crystal & space group & case & theory & remark & result \\
\hline
ZrCu$_2$MgTe$_4$ & I$\bar{4}$2m, no. 121 & - & DFT-HSE06 & doubtful & harmonic average of the effective mass of holes over crystal directions 0.938 m_e \\
V$_2$YLaO$_8$ & I$\bar{4}$m2, no. 119 & at 3 GPa & DFT-r2SCAN & - & static relative permittivity 11 \\
Al$_2$In$_3$As$_5$ & R3m, no. 160 & - & SCAN+rVV10 & - & calculated energy band gap 0.6 eV \\
ZnSc$_2$O$_4$ & R3m, no. 160 & - & DFT-HSE06 & - & calculated energy band gap 4.5 eV \\